DFT results

HISS predicts that GaRh2SiY(100) surface (P4/nmm, tetragonal) (d_slab = 4.1 Å) (remark: doubtful: it includes the strain energy of another functional's geometry) has a surface energy γ of 1.6 J/m^2.

EAM (force field) gives the (100) surface of TaPd (P4/nmm) (6.6 Å film) a surface energy γ of 2.0 J/m^2.